We ran scalar-relativistic r²SCAN on the In–La pair (neutral atoms, isolated) (lowest-energy electronic solution found, interaction potential in units of the bare nucleus–nucleus Coulomb energy) (remark: not checked against measurements) and found that its screening function χ at an internuclear separation of 0.8 Å is 0.0148, its screening function χ at an internuclear separation of 0.9 Å is 0.0105 and its screening function χ at an internuclear separation of 1 Å is 0.00737.